DFT results

According to vdW-DF2, tetragonal YTeBr (P4/nmm) has a calculated energy gap of 0.91 eV.